Simulation summary

Within hybrid DFT (HSE06), zirconium replacing aluminum complexed with yttrium replacing aluminum (Zr_Al–Y_Al) in AlN (charge 0, spin 1/2, about Cs symmetry, nucleus: Zr with 5 N at 2.05 to 2.72 Å, part of the defect and with the most spin) (remark: hardly checked against measurements for such a metal; much of the isotropic part may be the PAW potential's error; the isotropic part is numerically unsure by about 3 MHz; the orbital term is left out, and may be large; the isotropic part lacks core polarization) is found to have an a_iso(⁹¹Zr) of 60.5 MHz.
Within DD-PBE0 on HSE06 geometries, an oxygen vacancy defect complexed with gallium replacing zirconium (Vac_O–Ga_Zr) in monoclinic O2Zr (P21/c, monoclinic) (charge 0, spin 1/2, on the O site with 3 Zr at a mean 2.09 Å, about C1 symmetry, nucleus: Zr with 7 O at 2.06 to 2.29 Å, 3.4 Å from the atom with the most spin) (remark: hardly checked against measurements for such a metal; this charge is never the stable one; much of the isotropic part may be the PAW potential's error; the isotropic part is numerically unsure by about 3 MHz; the orbital term is left out, and may be large; the isotropic part lacks core polarization) is found to have an a_iso(⁹¹Zr) of -9.65 MHz.